{"formula": "LaCoGe2", "sg": "Cmcm", "case": "(131) face", "xc": "DFT-r2SCAN", "remark": "on (131), O next to La, H to Ge", "energy of H2O's fragments side by side in r2SCAN [eV]": -1.18}
{"formula": "hexagonal NbB2", "case": "dilute-limit Mg incorporation", "xc": "DFT-r2SCAN", "heat of solution of Mg [eV]": -0.59, "heat of solution of Mg at saturation [eV]": -0.33, "change of volume by one atom of Mg [Å³]": -0.5}
{"formula": "MgCdGe2P4", "sg": "I-4", "xc": "DD-r²SCANH with spin-orbit coupling", "calculated band gap [eV]": 2.24}
{"formula": "Ga2GeO5", "sg": "P-1", "xc": "DFT-r2SCAN", "hole self-trapping energy [eV]": 0.683, "depth of the self-trapped hole's level [eV]": 1.87}
{"formula": "SnMoF5", "sg": "C2/c", "xc": "r²SCAN+U", "net moment [μB/atom]": 0.00}
{"formula": "NiMnV4O12", "sg": "P-1", "case": "(1-21) face", "xc": "r²SCAN+U", "surface energy [J/m2]": 0.76}
{"formula": "Sr4AuZn3", "sg": "Pmm2", "xc": "DFT-r2SCAN", "volume [Å³/atom]": 30.9}
{"formula": "NiAs-type AlP", "sg": "P63/mmc", "xc": "DFT-r2SCAN", "volume [Å³/atom]": 16.0}
{"formula": "MnIr8", "sg": "I4/mmm", "xc": "r²SCAN, from the Fermi surface", "mean plasma frequency [eV]": 5.70}
{"formula": "Ca3LaP3", "sg": "P213", "xc": "DFT-r2SCAN", "net moment [μB/atom]": 0.00}
{"formula": "CdSiAsP", "sg": "I212121", "xc": "DFT-r2SCAN", "volume [Å³/atom]": 22.5}
{"formula": "hafnon (HfSiO4)", "xc": "DFT-r2SCAN", "elongation of the equilibrium shape": 1.45, "flatness of the equilibrium shape": 1, "share of the equilibrium shape on its main form of face [%]": 54, "mean surface energy of the equilibrium shape [J/m²]": 1.418, "formation energy of a 5 nm particle [eV per atom]": -3.341, "sphericity of the equilibrium shape": 0.89}
{"formula": "Ni15PdSi8O32", "sg": "C2/m", "xc": "r²SCAN+U", "density [g/cm³]": 5.41, "energy above competing phases [meV/atom]": 28}
{"formula": "In2GeSe", "sg": "I-42d", "xc": "a search for surface states (r²SCAN)", "calculated reach of empty surface states into the gap [eV]": 0.00, "calculated reach of filled surface states into the gap [eV]": 0.06, "calculated part of the gap that surface states fill [eV]": 0.06}
{"formula": "YInO3", "sg": "Pnma", "xc": "DFT-r2SCAN", "shear modulus [GPa]": 63, "Young's modulus [GPa]": 169}
{"formula": "La(CN2)F", "sg": "Cmcm", "xc": "DFT-r2SCAN", "volume [Å³/atom]": 13.3}